{"formula": "Cd3Hg2S4Se", "sg": "I-4m2", "case": "(100)-oriented surface, 6.3 Å thick film", "xc": "DFT-HSE06", "calculated electronic band gap [eV]": 1.8}
{"formula": "Hf3Cr2N5", "sg": "I4/mmm", "xc": "DFT-r2SCAN", "calculated electronic band gap [eV]": 0.0}
{"formula": "Hg2Zn3S4Se", "sg": "I-4m2", "case": "(100)-oriented surface, 7.9 Å thick film", "xc": "HISS+SOC", "calculated electronic band gap [eV]": 2.6}
{"formula": "Ti3MoRh", "sg": "Cmcm", "xc": "DFT-PBEsol", "calculated electronic band gap [eV]": 0.0}
{"formula": "TaNb4Si3", "sg": "I4/mcm", "case": "(101)-oriented surface, 9.0 Å thick film", "xc": "DFT-HSE06", "calculated electronic band gap [eV]": 0.0}
{"formula": "BaMgBiH", "sg": "P3m1", "case": "(11-20)-oriented surface, 9.6 Å thick film", "xc": "DFT-HSE06", "calculated electronic band gap [eV]": 2.0}
{"formula": "YCoGa", "sg": "P-62m", "case": "(10-10) surface, 6.0 Å film", "xc": "DFT-r2SCAN", "calculated electronic band gap [eV]": 0.0}
{"formula": "Ti2Ag", "sg": "I4/mmm", "case": "(101)-oriented surface, 14.1 Å thick film", "xc": "DFT-HSE06", "calculated electronic band gap [eV]": 0.0}
{"formula": "PtNi2Te3SeS2", "sg": "P1", "xc": "SOGGA11", "calculated electronic band gap [eV]": 0.0}
{"formula": "Fe3Sn", "sg": "Pm-3m", "case": "(111)-oriented surface, 8.6 Å thick film", "xc": "DFT-PBEsol", "calculated electronic band gap [eV]": 0.0}
{"formula": "CsKSSe", "sg": "P3m1", "xc": "DFT-HSE06", "calculated electronic band gap [eV]": 2.2}
{"formula": "Cs2UO4 (cesium uranate)", "sg": "I4/mmm", "case": "(100)-oriented surface, 10.9 Å thick film", "xc": "HSEsol", "calculated electronic band gap [eV]": 3.0}
{"formula": "NbNiB2", "sg": "Pnma", "case": "(001)-oriented surface, 12.2 Å thick film", "xc": "HSE12", "calculated electronic band gap [eV]": 0.0}
{"formula": "Fe4Rh5Cu", "sg": "P4/mmm", "case": "(101)-oriented surface, 11.7 Å thick film", "xc": "DFT-r2SCAN", "calculated electronic band gap [eV]": 0.0}
{"formula": "Al4Se3SCl4", "sg": "P3m1", "xc": "DD-RSH-CAM", "calculated electronic band gap [eV]": 5.7}
{"formula": "Ca3SnSe4", "case": "(110) thin film, approx. thickness: 12 Å, orientation: {100} (parent cubic basis), substitution: Mg for outermost Ca", "xc": "DFT-HSE06", "calculated electronic band gap [eV]": 1.5}